DFT results

Q: What does GGA-PBEsol give for orthorhombic Zr2MgIn [Cmmm]?
A: The bulk modulus B0 is 89 GPa.

Q: What does HSE give for monoclinic vanadium tetraphosphide [C2/m] (remark: doubtful: it includes the strain energy of another functional's geometry)?
A: The ΔHf is -0.4 eV/atom.

Task: estimate the HSE result for tetragonal In4LaCd [P4/mmm].
Answer: V/N 27 A^3/atom

Task: estimate the GGA-PBEsol result for orthorhombic Sc2FeRuIn2 [Amm2] (under uniaxial strain of +3.6% in the [100] direction, other dimensions fixed).
Answer: lowest optical phonon frequency at Γ (imaginary shown as negative) 105.3 cm^-1

Task: estimate the BEEF-vdW result for trigonal Pt2SSe2Te [P3m1].
Answer: V/N 24 A^3/atom

Task: estimate the GGA-PBEsol result for Au3InSnBi [R3] (+5.4% shear strain between [11-20] and [1-100]).
Answer: DOS near EF (about ±0.2 eV) 0.410 states/eV per atom, E_strained − E_unstrained 1.205 meV per atom and shearing stress (τ) 0.341 GPa

Task: estimate the HSE result for trigonal Li2LaAgI6 [P-3m1].
Answer: V/N 53 A^3/atom

Q: What does PET-MAD-S 1.6 (machine-learned potential) give for tetragonal V7Cr [I4/mmm] (+3% biaxial strain parallel to (001))?
A: The lowest optical phonon frequency at Γ (imaginary shown as negative) is 146.9 cm^-1.

Q: What does GGA-PBEsol give for Ti2AgCu [P4mm]?
A: The V/N is 15 A^3/atom.

Task: estimate the HSE12s result for orthorhombic Ti2TaAl3 [Pmmm].
Answer: DOS near EF (about ±0.2 eV) 0.460 states/eV per atom, Voigt–Reuss–Hill shear modulus 89.67 GPa, Hill-averaged Young's modulus 220.9 GPa, νH 0.232, vL (polycrystal) 6.481 km s⁻¹ and speed of sound (shear waves, polycrystal) 3.830 km s⁻¹

Task: estimate the MS0 result for orthorhombic YAgSe2 [Pmm2].
Answer: orientationally averaged effective hole mass (harmonic average) 0.474 m_0

Task: estimate the HISS result for trigonal BiGa2Al3As6 [P3m1] (cell parameters taken from InGa2Al3As6).
Answer: calculated band gap 0.7 eV

Task: estimate the optB86b-vdW result for orthorhombic TaIrCu [Imm2] (remark: doubtful: it includes the strain energy of another functional's geometry).
Answer: ΔHf -0.4 eV/atom

Q: What does rVV10 give for MgAl2S4 [R-3m]?
A: The ΔHf is -1.3 eV/atom.

Q: What does HSE give for epsilon-titanium monoxide (+1.5% biaxial strain parallel to (0001))?
A: The lowest optical phonon frequency at Γ (imaginary shown as negative) is 257.8 cm^-1.

Q: What does rVV10 give for trigonal Zr2SSeTe2 [P3m1] (uniaxially strained by -0.8% along [11-20])?
A: The lowest optical phonon frequency at Γ (imaginary shown as negative) is 18.95 cm^-1.